{"compound": "OH adsorbed on Rh(111) precovered with 6.0 Cl per nm²", "system": "1.01 nm² cell", "method": "rev-vdW-DF2", "d_min(O–Rh), adsorbate O to surface Rh [angstrom]": 2.09, "O–H bond length in the adsorbate [angstrom]": 0.98}